Calculated properties

Q: What does r2SCAN give for Ba$_{2}$SrZr$_{3}$O$_{9}$ (Amm2, no. 38)?
A: The calculated electronic band gap is 3.74 eV.